## 5-fold site on the GaF3(01-12) surface, ligand transfer F* + Al(C2H5)3 → C2H5* + AlF(C2H5)2, which hands C2H5 to a top Ga atom (originally bonded to 5 F), 2.01 nm² cell
r²SCAN+rVV10 results
bond distance of the new C–Ga bond in the final state: 1.94 angstrom